Simulation summary

HfTi2Ga3 (P-3m1) | r2SCAN+D3(BJ) | average DOS within approximately ±0.2 eV of the Fermi level 0.805 states/eV per atom
Ru5Ga (No. 65), using the Fe5Ga cell parameters | r2SCAN | lowest Γ-point phonon frequency excluding acoustic modes (imaginary reported as negative) 93.96 cm-1
Cu3Ni3Sn2 (Fmmm) | PBEsol (remark: without LO-TO splitting) | maximum zone-center phonon frequency (no LO-TO splitting) 252 cm-1
Sr2N2Cl (No. 15) | PBEsol | average DOS within approximately ±0.4 eV of the Fermi level 0.385 states/eV per atom
Sr2AsCl (No. 166) | vdW-DF2 | elastic constant C13 17.47 GPa | elastic constant C33 38.29 GPa | elastic constant C44 16.29 GPa | Hill-averaged Poisson ratio 0.249 | v_L (polycrystal) 3.800 km/s | speed of sound (shear waves, polycrystal) 2.195 km/s
InSiTe3 (P-31m), +1.6% biaxial strain in the (0001) plane | TASK | theoretical band gap 1.11 eV
Sc2CdGa3 (No. 156) | optB88-vdW | formation energy per atom -0.46 eV/atom
KMg2Cd2As3 (No. 166) | HSE06 | theoretical band gap 0.83 eV
Mo2Co (I4/mcm) | HSE06 | average DOS within approximately ±0.2 eV of the Fermi level 0.731 states/eV per atom | VRH shear modulus G 122.8 GPa | E_VRH 323.4 GPa | elastic constant C11 471.4 GPa | elastic constant C12 237.5 GPa | elastic constant C13 191.4 GPa
Mg3ZnO4 (No. 44), P = 12 GPa | PBEsol+D3(BJ) | theoretical band gap 2.64 eV
NaNCO (Cmcm) | PBEsol | static k value 5.6
Sc2PbHfO6 (R3) | HSE06 | elastic constant C33 210.8 GPa | elastic constant C44 60.69 GPa | Hill-averaged Poisson ratio 0.309 | v_L (polycrystal) 5.782 km/s | speed of sound (shear waves, polycrystal) 3.040 km/s | Θ_D (elastic) 430.4 K
ScGaAl2N4 (No. 6), -1.5% biaxial strain in (100), no Poisson relaxation | PET-OMat-S (machine-learned potential) | energy difference ΔE with respect to the unstrained lattice 7.159 meV per atom | mean in-plane stress (negative in compression) -6.662 GPa
Ga4SnSb2Te (I-42m) | Hartree-Fock | theoretical direct band gap 5.770 eV
SnGe (Imm2) | PBEsol | lowest Γ-point phonon frequency excluding acoustic modes (imaginary reported as negative) 31.56 cm-1
Zr7TiC2N2 (Imm2) | PBEsol | formation energy per atom -1.00 eV/atom
Nb8Ag (I4/mmm), +1% biaxial strain in the (001) plane | PBEsol (remark: without LO-TO splitting) | maximum zone-center phonon frequency (no LO-TO splitting) 222 cm-1
ZrTi2CuCd2 (No. 139), using the ZrTi2CuIn2 cell parameters | BEEF-vdW (remark: doubtful: the cell isn't fully relaxed) | average DOS within approximately ±0.4 eV of the Fermi level 1.147 states/eV per atom | spin polarisation near the Fermi level 0.16 % | maximum local spin moment 0.811 Bohr magnetons
MgLaAuZn (Imm2) | PET-OMat-S (machine-learned potential) | highest phonon frequency at q = 0 for the cell used in the calculation 172.3 cm-1
MgHfNi2 (Fm-3m) | SevenNet-0 (machine-learned potential) | K_0 144 GPa
Pd2Cu2Zn (No. 139), using the Pd2Au2Zn cell parameters | PBEsol | theoretical band gap 0.00 eV
HP3-silicon disulfide, +2.25% axial strain in the [110] direction | HSE12s | theoretical band gap 4.37 eV
Al3B2NAs4 (No. 160) | HISS | volume 16.2 Å³/atom
Mg2In2Se3Te2 (No. 164) | TASK | CBM effective mass 0.32 mₑ
Mg2Cd3SSe4 (No. 160), (0001) biaxial strain, ε = +0.75% | vdW-DF2 | volume 29.8 Å³/atom
InB3P4 (Cm) | HISS (remark: doubtful) | theoretical band gap 0.79 eV
TaMo2Si6 (C222) | MACE-MPA-0 (machine-learned potential) | VRH shear modulus G 168.7 GPa | E_VRH 417.4 GPa | Hill-averaged Poisson ratio 0.237 | v_L (polycrystal) 8.229 km/s | speed of sound (shear waves, polycrystal) 4.830 km/s | Θ_D (elastic) 664.3 K
LuYO3 (No. 10) | LDA | formation energy per atom -3.93 eV/atom
RuGe2 (No. 12), -1% axial strain in the [100] direction | HSE06 (remark: doubtful) | theoretical direct band gap 0.538 eV
Cs2Cd2SSe2 (No. 12), (100) biaxial strain, ε = +1% | RS-DDH | theoretical direct band gap 2.866 eV
InGa2N3 (No. 119), +3% axial strain in the [001] direction | DD-RSH-CAM (remark: doubtful: the k-mesh, or the interpolation on it, may be too coarse) | theoretical direct band gap 1.641 eV
TiPdGeSi (No. 31) | HSE06 | theoretical band gap 0.00 eV